Simulation summary

| compound | space group | theory | energy of formation [eV per atom] | lab value |
|---|---|---|---|---|
| monoclinic germanium(IV) sulfide | Cc, #9 | r2SCAN+rVV10 | -0.19 | GeS2 (phase not stated): formation enthalpy = -125.4 kJ/mol (298 K) |